Calculations on tellurium-site iodine in Sb₂Se₂Te (R3m) (1 in 7) with MACE-MPA-0+D3(BJ) (machine-learned potential) yield a substitution energy of -0.48 eV.